Computed values

Crystal & Case & Method & Remark & Shortest Zr–O bond [angstrom] & Longest Zr-O bond distance [angstrom] & Zirconium–chlorine bond distance to the adsorbate [angstrom] \\
\hline
bare monoclinic ZrO2(-111) & surface Zr atom (bonded to 6 O, and to Cl of the adsorbate; 1.4 Å below the adsorbate-free surface's top heavy atom) beside intact adsorbed SiMe3Cl, coverage 0.75 per nm² & r²SCAN+rVV10 & at best metastable, as a reacted form is lower & 2.06 & 2.18 & 2.99 \\